Calculated properties

| Crystal | Space group | Method | Maximum spin moment within an atomic sphere [μ_B] |
|---|---|---|---|
| Ca2MnO3(PO4) | Cm | r2SCAN+U | 1.49 |
| MnRhAu2 | P4/mmm | r²SCAN | 4.25 |